Computed values

When triclinic GeNb2Te4 (space group P-1, #2) is calculated with r²SCAN+rVV10, the average volume per atom is 26.4 A^3/atom.